- CuCd2Cl6 (C2/m): r2SCAN+rVV10 E_f -1.18 eV atom⁻¹
- Ra3GaO5 (I4/mcm, No. 140): r2SCAN E_f -2.39 eV atom⁻¹
- Cs3MoBr7 (Cm, No. 8): r2SCAN+U+rVV10 E_f -1.41 eV atom⁻¹
- HfPd9Ag2 (P4/mmm, No. 123): r2SCAN E_f -0.33 eV atom⁻¹
- Y4GeTeS2 (P2/m): r2SCAN E_f -1.81 eV atom⁻¹
- Sr2CuO2IBr (I4mm, No. 107): r2SCAN+U+rVV10 E_f -2.13 eV atom⁻¹
- Gd2Ru2Ir3B4 (Fmmm): r2SCAN E_f -0.74 eV atom⁻¹
- Zr6Ga3C2N (C2/m, No. 12): r2SCAN E_f -0.98 eV atom⁻¹
- K2ScPuS4 (P2/m, No. 10): r2SCAN+rVV10 E_f -1.99 eV atom⁻¹
- TlRhF6 (C2/m, No. 12): r2SCAN+rVV10 E_f -1.88 eV atom⁻¹
- Cs2HgBrCl3 (Immm, No. 71): r2SCAN+rVV10 E_f -1.65 eV atom⁻¹
- Eu2MgTcO6 (C2/m, No. 12): r2SCAN E_f -2.75 eV atom⁻¹